hexagonal CdH2O2, two-dimensional crystal, 4-layer by optB88-vdW (remark: doubtful) => directional harmonic mean hole mass ⟨1/mh*⟩⁻¹ 1.087 mₑ
hexagonal close-packed Al by GGA-PBEsol => theoretical bandgap energy 0.00 eV [measured: Al (Fm-3m): band gap = 0 eV (a metal, no gap)]